{"compound": "La₃Sb₂Se", "space_group": "P-3m1, #164", "method": "GGA-PBEsol", "ρ_0λ within the basal plane [10⁻¹⁶ Ω m²]": 26.25, "c-axis resistivity–mean free path product [10⁻¹⁶ Ω m²]": 38.61, "ν_H": 0.271, "longitudinal acoustic velocity (polycrystalline average) [km s⁻¹]": 4.073, "v_t (polycrystal) [km s⁻¹]": 2.281, "Debye temperature from elastic constants [K]": 239.5}
{"compound": "Cd5HgSe4Te2", "space_group": "P3m1", "system": "+3% uniaxial strain along [11-20]", "method": "MACE-MPA-0+D3(BJ) (machine-learned potential)", "average volume per atom [Å³/atom]": 31}
{"compound": "Y₂O₂Se", "space_group": "P-3m1, #164", "system": "-1% axial strain in the [11-20] direction", "method": "r²SCAN", "a-axis lattice constant [angstrom]": 3.832, "unit cell dimension c [angstrom]": 6.822, "density [g cm⁻³]": 5.564, "nearest-neighbor distance averaged over all atoms [angstrom]": 2.412, "shortest Y nearest-neighbour distance [angstrom]": 2.274, "largest Y–ligand distance in the first coordination shell [angstrom]": 2.285}
{"compound": "Ga₄B₃P₇", "space_group": "R3m, #160", "method": "r²SCAN+D3(BJ)-ATM", "average volume per atom [Å³/atom]": 16}
{"compound": "YInN₂", "space_group": "I-42d, #122", "method": "GGA-PBEsol", "bulk modulus [GPa]": 125}
{"compound": "RhGe₂", "space_group": "Fm-3m, #225", "method": "PET-OMAD-S (machine-learned potential)", "bulk modulus [GPa]": 134}
{"compound": "Zn2STe", "space_group": "I-42d", "method": "HSE", "calculated bandgap energy [eV]": 2.5, "measured": "ZnS0.5Te0.5 (alloy): band gap 2.36 eV"}
{"compound": "Sb₂O₅", "space_group": "Fdd2, #43", "method": "HSE", "calculated minimum direct energy gap [eV]": 2.842}